First-principles data

- AlBN2 in Pmm2, pressure: 6 GPa: r2SCAN+rVV10 volume 9.6 Å³/atom
- Ag5HCl4 in I4/mmm: PET-MAD-S 1.6 (machine-learned potential) (remark: without LO-TO splitting) highest zone-center phonon 1564 cm-1
- Fe5Te8 in C2/m, in the V5Te8 lattice: GGA-PBEsol (remark: doubtful) magnetic moment 0.58 μB/atom
- La4SnPbO10 in P2/m: LDA computed band gap 1.41 eV